formula & symmetry & method & result \\
\hline
monoclinic Ba$_2$Ag$_5$CmS$_6$ & C2/m & r2SCAN & electron effective mass 0.69 m_e \\
monoclinic Na$_2$PuSbSe$_4$ & P2/m & r²SCAN+rVV10 & opposite-spin valence band edge below the VBM 0.48 eV; width of the fully spin-polarized energy window above the CBM 0.16 eV \\